DFT results

BaSrGa8 (C2/m)
functional: RPBE
formation energy from the elements: -0.5 eV/atom

BaO$_6$SrTi$_2$ (Pmm2)
functional: SevenNet-0 (machine-learned potential)
formation energy from the elements: -3.2 eV/atom

tetragonal NaAg₂NbTe₄ (#121)
functional: DFT (PBE)
remark: doubtful: it includes the strain energy of another functional's geometry
formation energy from the elements: -0.3 eV/atom

Cu$_2$PS$_2$Y (I4/mmm)
functional: DFT (PBEsol)
formation energy from the elements: -0.5 eV/atom